PdPtSi4V6 [No. 6] by r²SCAN => lattice parameter along the a axis 5.251 Å, b lattice parameter 4.036 Å, unit-cell edge length c 7.600 Å, theoretical density 7.444 g cm⁻³, mean nearest-neighbour (NN) spacing 2.465 Å, conventional unit cell angle β 94.84 deg
AsClCo2O4 [No. 11], silicon incorporated on the arsenic sublattice, substituted fraction x = 1/4 by r²SCAN => total spin moment per cell 25 μ_B, largest local spin magnetic moment μ_spin 2.722 μ_B
MoRhTi3(0 0 1) surface [No. 63], 4.4 Å thin film by r2SCAN+SOC (remark: doubtful: it includes the strain energy of another functional's geometry) => surface energy 2.2 J/m2
Ag2S2SeSn(1 0 0) surface [No. 36], 12.2 Å thin film by r²SCAN => valence band maximum below the vacuum level 5.6 eV
AgTi2Zr3(1 1 0) surface [No. 123], 8.7 Å thin film by MACE-MPA-0 (machine-learned potential) => surface energy 1.4 J/m2
NiPt2Ru3 [No. 8] by SevenNet-l3i5 (machine-learned potential) => bulk modulus K 252 GPa
ScPd6Ga2 [C2/m], (110) surface, 7.7 Å film by r²SCAN => surface energy 1.4 J/m2
hafnium lead carbide(11-20) surface [No. 194], 5.0 Å thin film by HSE06 => calculated E_gap 0.0 eV
Au2Ba6PtZn [No. 146], neutral gold vacancy defect (next to 1 Zn), 30-atom simulation cell by r²SCAN => maximum displacement of a host atom from its unrelaxed position 0.659 Å
sodium monophosphide(0 0 1) surface [No. 19], 15.1 Å thin film by TASK (remark: doubtful: the result may have an error that comes from the set-up or the analysis) => calculated E_gap 1.9 eV
Cu2P(1 1 1) surface [No. 225], 6.2 Å thin film by PBEsol => DOS near E_F (about ±0.2 eV) 0.818 states/eV per atom
CoGdNaO6W [No. 4], lithium incorporated on the cobalt sublattice, substituted fraction x = 1/4 by PBEsol => lattice parameter along the a axis 5.342 Å, b lattice parameter 5.476 Å, unit-cell edge length c 7.742 Å, mean distance between the dopant and its 6 nearest neighbours 2.103 Å, volume change per atom 0.128 %
HfMgPd2 [No. 225], manganese incorporated on the hafnium sublattice, substituted fraction x = 1/8 by r2SCAN+rVV10 => DOS near E_F (about ±0.4 eV) 0.540 states/eV per atom, spin polarisation of the electronic states near the Fermi level -2.04 %, total spin moment per cell 4.215 μ_B, largest local spin magnetic moment μ_spin 4.350 μ_B
AgBa4Ge [No. 15] by MGGAC => DOS near E_F (about ±0.4 eV) 0.830 states/eV per atom
F2OSb2Sr2Zr2 [No. 139] by PBEsol => DOS near E_F (about ±0.4 eV) 0.287 states/eV per atom
AuCu3 [No. 194], neutral gold vacancy defect, 24-atom simulation cell by LDA => DOS near E_F (about ±0.4 eV) 0.322 states/eV per atom
tetragonal triuranium silicide(1 0 1) surface, 4.8 Å thin film by r²SCAN => DOS near E_F (about ±0.2 eV) 2.237 states/eV per atom
ScBi2SeS3Cl [Cm] by PET-OMat-S (machine-learned potential) (remark: doubtful: it relaxed to a cell whose proportions differ from the given one's by over 8%) => ΔE_f -1.0 eV/atom
LaYRuPd [F-43m], (110) surface, 7.4 Å film by r2SCAN+SOC => E_vac − E_F 3.3 eV
Co4GaSc5(1 1 0) surface [No. 123], 8.8 Å thin film by HSE06 (remark: doubtful: it includes the strain energy of another functional's geometry) => surface energy 1.6 J/m2
HfSe8Sn2Zr [No. 2] by r2SCAN+D3(BJ) => average distance between Zr and its 6 nearest neighbours 2.704 Å
HfMoSi4 [P4/mmm], (110) surface, 9.1 Å film by HSE06 => E_vac − E_F 4.2 eV
RbLaMo2O8 [P4/nnc], neutral O vacancy, 24-atom cell by HSE06 => calculated max. energy gap near E_F 2.942 eV, calculated occupied-unoccupied gap 2.446 eV
IrO2 [P42/mnm], S substituting for O, 1 in 16 by PBEsol => substitution energy 2.1 eV